1. Heusler Pd2MnSn, (211) face: r2SCAN surface energy per unit area 1.25 J/m²
2. intermetallic Mn4Al5 (space group C2/m, No. 12), (010) face: r2SCAN surface energy per unit area 1.72 J/m²
3. CsK2AlO3 (cesium potassium aluminum oxide) (space group C2/m, No. 12), (010) face: r2SCAN surface energy per unit area 0.44 J/m²
4. HfTaNb14 (space group Cmmm), (010) surface: r2SCAN surface energy per unit area 2.19 J/m²
5. Li2NbH6 (lithium niobium hydride) (space group P-62m, No. 189), (10-10) face: r2SCAN surface energy per unit area 0.42 J/m²
6. K1 O4 Sc1 Si1 (space group Pnma, No. 62), (010) face: r2SCAN (remark: may be polar) surface energy per unit area 0.64 J/m²
7. Na3SbO4 (sodium orthoantimonate) (space group P2/c, No. 13), (010) face: r2SCAN surface energy per unit area 0.71 J/m²
8. SrIn2I8 (strontium indium iodide) (space group I422, No. 97), (103) face: r²SCAN+rVV10 (remark: may be polar) surface energy per unit area 0.12 J/m²